First-principles data

| Compound | Space group | Functional | Remark | Ga$_4$Te$_2$SeS–Al$_4$Te$_2$SeS mixing energy (P3m1 endmembers as reference) [meV atom⁻¹] |
|---|---|---|---|---|
| trigonal ordered Al$_{0.5}$Ga$_{0.5}$Te$_{0.5}$Se$_{0.25}$S$_{0.25}$ | P3m1, No. 156 | vdW-DF-cx | doubtful: it includes the strain energy of another functional's geometry | 30.80 |